Calculated properties

(100) CaRuRhC2 surface [I-4m2], 14.8 Å slab
functional: r²SCAN
mean NN distance: 2.175 Å
geometric slab thickness excluding atomic radii: 14.39 Å
minimum nearest-neighbour distance: 1.848 Å

VSe2 [P-6m2], sheet, 3 layers
functional: r²SCAN+D3(BJ)
mean NN distance: 2.488 Å
vertical height h between the lowest and highest atoms: 15.85 Å
average layer-to-layer distance: 6.345 Å

Ta4Cr [I4/m], (100) surface, 10.8 Å film
functional: r²SCAN
mean NN distance: 2.647 Å
geometric slab thickness excluding atomic radii: 9.917 Å
minimum nearest-neighbour distance: 2.547 Å

BeCN2 [I-4m2], (100) surface, 8.9 Å film
functional: HSE06
mean NN distance: 1.328 Å
geometric slab thickness excluding atomic radii: 7.866 Å
minimum nearest-neighbour distance: 1.172 Å

Ga2Te5 [C2/m], sheet, 2-layer slab
functional: HSE06+D3
mean NN distance: 2.657 Å
vertical height h between the lowest and highest atoms: 10.84 Å
average layer-to-layer distance: 6.819 Å

KRhSe2 [R-3m], (11-20) surface, 5.8 Å film
functional: r²SCAN
mean NN distance: 2.658 Å
geometric slab thickness excluding atomic radii: 4.980 Å
minimum nearest-neighbour distance: 2.412 Å

(100) ZrTi3N4 surface [I4/mmm], 8.6 Å slab
functional: r²SCAN
mean NN distance: 2.068 Å
geometric slab thickness excluding atomic radii: 6.627 Å
minimum nearest-neighbour distance: 1.983 Å

(100) TaNbSn surface [I4mm], 7.0 Å slab
functional: r²SCAN
mean NN distance: 2.759 Å
geometric slab thickness excluding atomic radii: 5.694 Å
minimum nearest-neighbour distance: 2.681 Å

(11-20) CaAuP surface [P63/mmc], 4.2 Å slab
functional: r²SCAN
mean NN distance: 2.567 Å
geometric slab thickness excluding atomic radii: 2.153 Å
minimum nearest-neighbour distance: 2.409 Å

Cs4Cl3Br [I4/mmm], (100) surface, 3.5 Å film
functional: HSE06
mean NN distance: 3.509 Å
geometric slab thickness excluding atomic radii: 0.000 Å
minimum nearest-neighbour distance: 3.462 Å

(100) Ca2Pb surface [Pnma], 11.0 Å slab
functional: PBEsol
mean NN distance: 3.175 Å
geometric slab thickness excluding atomic radii: 10.42 Å
minimum nearest-neighbour distance: 3.085 Å

(100) CaNbBi2O8 surface [Cmmm], 10.4 Å slab
functional: r²SCAN
mean NN distance: 2.038 Å
geometric slab thickness excluding atomic radii: 9.355 Å
minimum nearest-neighbour distance: 1.788 Å

Ti4Ni2P3 [Amm2], (010) surface, 21.4 Å film
functional: r²SCAN
mean NN distance: 2.377 Å
geometric slab thickness excluding atomic radii: 20.29 Å
minimum nearest-neighbour distance: 2.211 Å

(11-20) Y2Ni2Te surface [P-6m2], 6.0 Å slab
functional: r²SCAN
mean NN distance: 2.633 Å
geometric slab thickness excluding atomic radii: 4.532 Å
minimum nearest-neighbour distance: 2.216 Å

BaCu2HfSe4 [I222], (010) surface, 11.5 Å film
functional: HSE06
mean NN distance: 2.485 Å
geometric slab thickness excluding atomic radii: 10.91 Å
minimum nearest-neighbour distance: 2.305 Å

(10-10) TiCoAl surface [P63/mmc], 7.2 Å slab
functional: r²SCAN
mean NN distance: 2.303 Å
geometric slab thickness excluding atomic radii: 5.927 Å
minimum nearest-neighbour distance: 2.111 Å

(010) Ga3AlBAs5 surface [Cm], 5.8 Å slab
functional: HSE06
mean NN distance: 2.290 Å
geometric slab thickness excluding atomic radii: 4.504 Å
minimum nearest-neighbour distance: 2.036 Å

(100) Zr2PtGe2 surface [P4/mbm], 6.5 Å slab
functional: r²SCAN
mean NN distance: 2.648 Å
geometric slab thickness excluding atomic radii: 5.530 Å
minimum nearest-neighbour distance: 2.497 Å

(10-10) Ti2Co3Ge surface [P63/mmc], 12.5 Å slab
functional: r²SCAN
mean NN distance: 2.417 Å
geometric slab thickness excluding atomic radii: 11.33 Å
minimum nearest-neighbour distance: 2.215 Å

(010) MoCS surface [Cmc21], 10.1 Å slab
functional: PBEsol
mean NN distance: 1.877 Å
geometric slab thickness excluding atomic radii: 9.931 Å
minimum nearest-neighbour distance: 1.771 Å

(110) NbWMo3 surface [I4mm], 6.7 Å slab
functional: r²SCAN
mean NN distance: 2.666 Å
geometric slab thickness excluding atomic radii: 4.605 Å
minimum nearest-neighbour distance: 2.629 Å

(10-10) HfRhGe surface [P-62m], 11.3 Å slab
functional: r²SCAN
mean NN distance: 2.601 Å
geometric slab thickness excluding atomic radii: 10.10 Å
minimum nearest-neighbour distance: 2.487 Å

(100) TiHf2NbO8 surface [Cmmm], 10.1 Å slab
functional: r²SCAN
mean NN distance: 1.956 Å
geometric slab thickness excluding atomic radii: 9.325 Å
minimum nearest-neighbour distance: 1.886 Å

(11-20) CoPd3 surface [R-3m], 6.7 Å slab
functional: PBEsol
mean NN distance: 2.506 Å
geometric slab thickness excluding atomic radii: 5.333 Å
minimum nearest-neighbour distance: 2.308 Å